DFT results

[HSE06@PBE] Au2ZnSiS4 [I-42m]: computed smallest direct gap = 1.289 eV
[DFT-r2SCAN] hexagonal LuLaRu6Si4 [P6/mmm], biaxial ε∥ = -1%, (0001) plane (remark: doubtful): energy relative to the unstrained cell = 2.903 meV/atom
[HSE06@PBE] MgCd2ZnTe4 [P3m1]: computed band gap = 1.83 eV
[DFT-r2SCAN] monoclinic Ru2PdNiSi8 [P2/m]: density of states within about 0.4 eV of the Fermi level = 0.338 states/eV per atom